Simulation summary

The reaction MeSO3H → O3SMe* + H* (by O-H scission, opening one of the surface's Si-O bonds; MeSO3H = methanesulfonic acid) on amorphous SiO2 with a methylated surface, used as a model of SiOCH, having 2.8 Si-CH3 and 1.4 OH per square nanometer (supercell area 1.45 nm², p_gas = 10 Pa) was studied in transition-state theory on ωB97M-V//r2SCAN+rVV10 (remark: r2SCAN+rVV10 missed its lab check on sticking probabilities; one patch of a glass that a learned potential made; the product can fall back, so it assumes a further step that takes 1 s; the slab may have a lower form; with estimated vibrations), where its log10 of the site-normalised net rate (s⁻¹) at 150 °C, parallel reactions not considered equals -19.0, its log10 of the site-normalised net rate (s⁻¹) at 250 °C, parallel reactions not considered equals -18.1, its log10 of the site-normalised net rate (s⁻¹) at 350 °C, parallel reactions not considered equals -17.5 and its log10 of the site-normalised net rate (s⁻¹) at 450 °C, parallel reactions not considered equals -17.1.
Within B2GP-PLYP-D3(BJ)//ωB97X-D3(BJ), gas-phase NiPr2 fragmenting into (CH3)2CHNC(CH3)2 and atomic hydrogen (parent molecule: diisopropylaminyl radical) (remark: not checked against measurements) is found to have a BDE(0 K) of 1.13 eV.